Computed values

Formula; Space group; System; Theory; Result; experimental value
zinc-blende CdS; F-43m; +1.5% biaxial strain in the (111) plane; PBE; "cell parameter a 5.971 Å; D_calc 4.509 g/cm3; mean nearest-neighbor separation 2.576 Å; shortest S–neighbor distance in the first coordination shell 2.576 Å; largest S–ligand distance in the first coordination shell 2.589 Å; out-of-plane strain normal to (111) -1.240 %"; "unstrained CdS (cubic, F-43m): a = 5.832 Å (300 K); unstrained CdS (sphalerite, F-43m): density 4.826 g/cm³"
SnPbSSe; R3m, #160; (0001) biaxial strain, ε = -1%; PBEsol; "cell parameter a 4.140 Å; c lattice constant 20.71 Å; D_calc 7.082 g/cm3; mean nearest-neighbor separation 2.911 Å; shortest Pb–neighbor distance in the first coordination shell 2.947 Å; largest Pb–ligand distance in the first coordination shell 3.022 Å"; -